DFT results

| crystal | symmetry | system | method | remark | result | experimental value |
|---|---|---|---|---|---|---|
| Ga₂AuCuS₄ | I-4, tetragonal | n-type carriers | r²SCAN with spin–orbit coupling | The undoped crystal's own electrons and holes change the coefficient by 10 μV/K or more up to 10¹⁸ per cm³ at 900 K, and the second set's often at heavier doping and lower temperature too. Those values hang on the gap, and on giving electrons and holes the same relaxation time. r2SCAN usually makes a gap too narrow. HSE06 gives these bands a gap of 1.59 eV | thermoelectric power at 900 K and a carrier density of 1e+18 cm⁻³ -367 μV K⁻¹; thermoelectric power at 900 K and a carrier density of 1e+19 cm⁻³ -208 μV K⁻¹; thermoelectric power at 900 K and a carrier density of 1e+20 cm⁻³ -77 μV K⁻¹ | - |
| α-ZnP2O6 | C2/c | holes | r²SCAN with spin–orbit coupling | - | thermoelectric power at 900 K and a carrier density of 1e+18 cm⁻³ 882 μV K⁻¹; thermoelectric power at 900 K and a carrier density of 1e+19 cm⁻³ 684 μV K⁻¹; thermoelectric power at 900 K and a carrier density of 1e+20 cm⁻³ 485 μV K⁻¹; thermoelectric power at 900 K and a carrier density of 1e+21 cm⁻³ 288 μV K⁻¹ | - |
| TlBr | Cmcm, orthorhombic | - | r²SCAN+rVV10 | - | energy above the convex hull 9 meV per atom; energy of cohesion 2.86 eV/atom; mass density 7.22 g/cm³; formation enthalpy with spin-orbit coupling -0.862 eV/atom | TlBr (CsCl type, Pm-3m): cohesive energy 2.389 eV per atom, density 7.56 g/cm³; TlBr (Pm-3m): formation enthalpy -41.29 kcal/mol |
| K₂Se₃ | Cmc2₁, orthorhombic | - | r²SCAN+rVV10 and r²SCAN | - | elastic modulus c44 10.9 GPa; elastic modulus c55 15.2 GPa; elastic modulus c66 11.8 GPa | - |
| SrTi(BO3)2 | R-3 | at 600 K | r²SCAN | - | median mean free path (MFP) of heat-conducting phonons 7.2 nm; median group speed of heat-conducting phonon modes 3.2 km s⁻¹; median phonon lifetime (heat-carrying modes) 2.2 ps | - |
| Ga₂CaSe₂S₂ | Cccm, orthorhombic | n-type carriers | r²SCAN with spin–orbit coupling | - | thermoelectric power at 900 K and a carrier density of 1e+18 cm⁻³ -624 μV K⁻¹; thermoelectric power at 900 K and a carrier density of 1e+19 cm⁻³ -428 μV K⁻¹; thermoelectric power at 900 K and a carrier density of 1e+20 cm⁻³ -246 μV K⁻¹; thermoelectric power at 900 K and a carrier density of 1e+21 cm⁻³ -101 μV K⁻¹ | - |
| Hf₂La₂O₇ | Cmc2₁, orthorhombic | mobile holes (h⁺) | r²SCAN with spin–orbit coupling | The holes are so heavy that they may hop rather than move in bands, which the calculation assumes | thermoelectric power at 600 K and a carrier density of 1e+18 cm⁻³ 799 μV K⁻¹; thermoelectric power at 600 K and a carrier density of 1e+19 cm⁻³ 600 μV K⁻¹; thermoelectric power at 600 K and a carrier density of 1e+20 cm⁻³ 403 μV K⁻¹; thermoelectric power at 600 K and a carrier density of 1e+21 cm⁻³ 210 μV K⁻¹ | - |
| Al₂CuSi₂O₇F₂ | Pnma, orthorhombic | - | r²SCAN | - | net spin moment 0.00 μ_B/atom | - |